compound	space group	system	method	result
Zr2TiS3Cl3	Pmmn	-	r2SCAN+rVV10, for the best-conducting or the mean polarisation	lowest plasmon energy (best-conducting or mean polarization) 1.96 eV
InGeAsS	P3m1	-	r2SCAN+rVV10	V/N 25.2 Å^3/atom
HgSn6	Cmcm	-	r2SCAN+rVV10	V/N 32.2 Å^3/atom
TaNiB	Pnma	-	Meep, on r2SCAN	contrast of the reticle's dense line/space pattern 96.6 %; mask-induced best-focus difference between two pitches 5.1 nm
Na9Tl3Bi4	Pm-3m	-	r2SCAN+rVV10	mass density 6.30 g/cm3; E_compound − E_competing phases 3 meV atom⁻¹; cohesive energy Ec 2.11 eV atom⁻¹
Pd2P3S	P21	-	r2SCAN+rVV10	compression modulus 139 GPa
Cu4InSn	F-43m	-	r2SCAN	mass density 9.02 g/cm3; cohesive energy Ec 3.50 eV atom⁻¹; electronic density of states at the Fermi level N(EF) 0.222 per eV per atom
zincblende MgSe	F-43m	-	HSE06	magnetic moment per atom 0.00 μ_B/atom
Al8SiSb6Te	F-43m	-	r2SCAN	rigidity modulus 32.6 GPa; Young's modulus 81.7 GPa
CoGa4	R-3m	-	phonons alone in r2SCAN, at 300 K	conduction-electron mean free path at room temperature calculated with r2SCAN plus any correction for spin-orbit interaction 10.6 nm; r2SCAN electron-phonon resistivity at room temperature, SOC-corrected where applicable 11.02 μΩ·cm
CdSn2GeSe4	R3m	(10-17) surface	r2SCAN	γ_surf 0.29 J/m^2
LiMn3Ge2Te6	C2/m	-	r2SCAN	magnetic moment per atom 1.17 μ_B/atom